Al9O3N7 (R3m) / r2SCAN / formation energy: -2.00 eV/atom
gadolinium aluminum silicide GdAl<sub>2</sub>Si<sub>2</sub> (#164) / r2SCAN / formation energy: -0.41 eV/atom
LuTl<sub>2</sub> intermetallic (#65) / r2SCAN / formation energy: -0.24 eV/atom
CuPS<sub>3</sub> (#21) / HSEsol / formation energy: -0.30 eV/atom
K2NiO3 (Pnma) / r2SCAN+U / formation energy: -1.24 eV/atom
sodium copper aluminum arsenide Na<sub>2</sub>CuAlAs<sub>2</sub> (#49) / r2SCAN / formation energy: -0.55 eV/atom
BaHfCl6 (P63/m) / r2SCAN+rVV10 / formation energy: -2.46 eV/atom
strontium rhodium hydride Sr<sub>2</sub>RhH<sub>5</sub> (#129) / r2SCAN+rVV10 / formation energy: -0.67 eV/atom
AgMnO3 (P-1) / r2SCAN+U / formation energy: -1.15 eV/atom
rhodium boride Rh<sub>7</sub>B<sub>2</sub> (#12) / r2SCAN / formation energy: -0.17 eV/atom
barium copper thorium sulfide BaCuTh<sub>2</sub>S<sub>5</sub> (#140) / r2SCAN / formation energy: -2.01 eV/atom
tin iodide SnI<sub>3</sub> (#146) / r2SCAN+rVV10 / formation energy: -0.41 eV/atom